First-principles data

Calculations on Sm2Rh6BC [Fm-3m] with WC yield a density of states within about 0.4 eV of the Fermi level of 1.710 states/eV per atom, a spin polarisation near the Fermi level of 74.22 % and a largest spin moment on one atom of 5.268 μB.
Calculations on SiGe [I213] with DFT-PBEsol yield a density of states within about 0.4 eV of the Fermi level of 0.189 states/eV per atom.
Calculations on VTa₅Se₄ [#65] with DFT (LDA) (remark: doubtful) yield a density of states within about 0.4 eV of the Fermi level of 0.547 states/eV per atom.
With DFT-HSE06, we obtain for RhMn [#221] (remark: not the ground state) a density of states within about 0.4 eV of the Fermi level of 0.554 states/eV per atom, a highest zone-centre vibration of the computed cell of 217.2 cm⁻¹ and a largest spin moment on one atom of 4.358 μB. In experiments on RhMn (tetragonal CuAu (L1_0) type, P4/mmm), the ordered moment is 2.3 μB (for Mn, 77 K, neutron diffraction).
With HSE06+D3(BJ), we obtain for Ti₂W₂S₇Se [#156] (biaxially strained by -1.5% in the (0001) plane) a density of states within about 0.4 eV of the Fermi level of 0.136 states/eV per atom, an energy relative to the unstrained cell of 7.205 meV/atom and a mean in-plane stress, positive in tension of -4.490 GPa.
With DFT-PBEsol, we obtain for Pd₃TaSi₂ [#123] a density of states within about 0.4 eV of the Fermi level of 0.614 states/eV per atom and a highest zone-centre vibration of the computed cell of 292.1 cm⁻¹.
Calculations on In₅YMg₂O₂ [#139] with DFT-HSE06 yield a density of states within about 0.4 eV of the Fermi level of 0.347 states/eV per atom and a highest zone-centre vibration of the computed cell of 473.3 cm⁻¹.
With TASK, we obtain for MgMnPt2 [Pmmm] (at 3 GPa) a density of states within about 0.4 eV of the Fermi level of 0.245 states/eV per atom and a largest spin moment on one atom of 4.269 μB.
Calculations on Ga6NPSb4 [Pmm2] with DFT-PBEsol yield a density of states within about 0.4 eV of the Fermi level of 0.114 states/eV per atom and a highest zone-centre vibration of the computed cell of 564.1 cm⁻¹.
Calculations on In₃Ni₃Rh₃ScY₂ [#44] (biaxially strained by -0.5% in the (010) plane) with HSE12s yield a density of states within about 0.4 eV of the Fermi level of 0.426 states/eV per atom, an energy relative to the unstrained cell of 0.639 meV/atom and a mean in-plane stress, positive in tension of -1.260 GPa.
With DFT (LDA), we obtain for In₂HgZn₃Y₆ [#107] a density of states within about 0.4 eV of the Fermi level of 0.785 states/eV per atom.
Calculations on Ge₃In₂S₆ [#160] with DFT-r2SCAN yield a density of states within about 0.4 eV of the Fermi level of 0.144 states/eV per atom.
With DFT-PBEsol, we obtain for Zn₄Au₃Ag₃ [#12] a density of states within about 0.4 eV of the Fermi level of 0.254 states/eV per atom, a highest zone-centre vibration of the computed cell of 188.8 cm⁻¹ and an energy of mixing from Au3Zn2 and Ag3Zn2 in the Immm structure of -29.79 meV/atom.
Calculations on Ta₆C₅ [#12] (biaxially strained by -2% in the (001) plane) with DFT-r2SCAN yield a density of states within about 0.4 eV of the Fermi level of 0.301 states/eV per atom, an energy relative to the unstrained cell of 16.60 meV/atom and a mean in-plane stress, positive in tension of -11.43 GPa.
With AM05, we obtain for Ta₆CN₅ [#155] a density of states within about 0.4 eV of the Fermi level of 0.320 states/eV per atom.
With MS0, we obtain for MoSnO2 [C2/m] a density of states within about 0.4 eV of the Fermi level of 0.320 states/eV per atom and a largest spin moment on one atom of 2.177 μB.
With DFT-PBEsol, we obtain for CoAl₂ [#123] a density of states within about 0.4 eV of the Fermi level of 0.448 states/eV per atom, a shear modulus (Hill average) of 79.23 GPa, a Young's modulus (Hill average) of 198.0 GPa, a highest zone-centre vibration of the computed cell of 417.4 cm⁻¹, a Drude plasma energy (mean over directions) of 5.908 eV and a Drude plasma energy (in the basal plane) of 6.467 eV.
Calculations on Mo₃Nb₆ZrHf₂ [#65] with BEEF-vdW yield a density of states within about 0.4 eV of the Fermi level of 1.216 states/eV per atom.
Calculations on GaMgP [#129] with DFT-HSE06 yield a density of states within about 0.4 eV of the Fermi level of 0.268 states/eV per atom.
Calculations on Ga₄ScLuS₈ [#12] with DFT-HSE06 yield a density of states within about 0.4 eV of the Fermi level of 0.258 states/eV per atom.
With MS-PBEl, we obtain for Nb₃SeS₈ [#12] a density of states within about 0.4 eV of the Fermi level of 0.532 states/eV per atom.
Calculations on Sn₇Ge₃PbSi [#156] with DFT (LDA) yield a density of states within about 0.4 eV of the Fermi level of 0.073 states/eV per atom.
With r²SCAN+rVV10, we obtain for Re₂Se₃Te [#187] a density of states within about 0.4 eV of the Fermi level of 0.794 states/eV per atom.
Calculations on HfNbSi2O7 [C2] with PBEsol+SOC yield a density of states within about 0.4 eV of the Fermi level of 0.320 states/eV per atom.